ordered Ba0.5Sr1.5FeTiO6 in P4/mmm / r²SCAN+U / atomic volume: 11.9 Å³ per atom
W2Ta2LaO11ClF in P2_1/m / r²SCAN+D4 (remark: the magnetic order is undecided) / maximum local moment m_max: 0.14 μ_B / μ0M: 0.03 T / absolute spin polarisation at the Fermi level: 76 %
copper(II) chromate (CuCrO4) in P2_1/m / r²SCAN+rVV10 / formation enthalpy: -1.48 eV atom⁻¹
TiSiS in P4/nmm / PBEsol / mass per unit volume: 4.14 g/cm³ / energy relative to the most stable decomposition products: -2 meV/atom / DOS at EF: 0.25 per eV per atom
Zn2Ir5Ta in I4/mmm / PBEsol / G-modulus: 144 GPa / modulus of elasticity in tension: 369 GPa
VAl23Te14S22 in P1 / r²SCAN+rVV10 / mass per unit volume: 3.38 g/cm³ / energy relative to the most stable decomposition products: 30 meV/atom / cohesive energy of the solid: 4.19 eV atom⁻¹
1T-tantalum diselenide in P-3m1 / r²SCAN+rVV10 / bulk modulus K: 44 GPa [observed: TaSe2 (phase not stated): bulk modulus 44 GPa]
titanium disulfide (TiS2) in C2/m / r²SCAN+rVV10 (remark: with most of the surface rearranged) / mean specific surface energy of the Wulff polyhedron: 0.45 J/m² / dominant facet family's share of the equilibrium crystal shape (ECS) area: 51 % / flatness of the Wulff construction: 1.82
AgInS2O8 in C2/m / HSE06 / formation enthalpy: -1.35 eV atom⁻¹
EuBO3 in P21/m / r²SCAN / formation enthalpy: -2.97 eV atom⁻¹
ZnBeAlPN4 in Pc / r²SCAN / magnetic moment: 0.00 μ_B/atom
W2Ag3LiO8 in Pnnm, neutral vacant O site, O-rich limit / r²SCAN+U / energy of formation: 3.93 eV
ZnCa3NaAsSe3 in P4/nmm / r²SCAN+rVV10 / mass per unit volume: 4.03 g/cm³ / energy relative to the most stable decomposition products: 19 meV/atom / cohesive energy of the solid: 4.01 eV atom⁻¹
BeB12N2 in R-3m / a search for surface states (r²SCAN+rVV10) (remark: may differ on a face or cut of like energy; the crystal distorts in a learned potential) / calculated energy range of the band gap covered by surface states: 2.58 eV / calculated extent of occupied surface states into the band gap: 0.68 eV / calculated in-gap extent of unoccupied surface states below the bulk CBM: 1.89 eV
Li7BiS2 in Pnma / HSE06 with spin-orbit coupling / calculated bandgap energy: 2.17 eV
MgZnSe4 in P21/c / r²SCAN / calculated bandgap energy: 1.41 eV
FeTa4Si in P4/mcc, (211) surface plane / r²SCAN (remark: on (211), next to Ta) / kinetic barrier to dissociative adsorption of CH4 gas with the r2SCAN meta-GGA: 0.20 eV / r²SCAN barrier height ΔE‡ for dissociating adsorbed CH4: 0.56 eV / r2SCAN transition-state energy for CH4 dissociation: 0.20 eV / CH4 dissociated-state energy with the fragments next to each other (r2SCAN meta-GGA): -0.89 eV
Cu5Sb4Te5 in Imm2, (501) surface plane / r²SCAN / surface energy per unit area: 0.30 J/m²
ZnLa2BaTe5 in I4/mcm, (112) surface plane / r²SCAN / surface energy per unit area: 0.39 J/m²
SrGe2O5 in Cmce / HSE06 / formation enthalpy: -2.09 eV atom⁻¹
BiAs3O6 in P-1 / r²SCAN+rVV10 / magnetic moment: 0.00 μ_B/atom
CdTa3 in C2/m / r²SCAN / magnetic moment: 0.00 μ_B/atom
In11Au11Hg2Se24 in P2 / HSEsol / calculated bandgap energy: 1.92 eV
benitoite-type TiBaGe3O9 / r²SCAN / magnetic moment: 0.00 μ_B/atom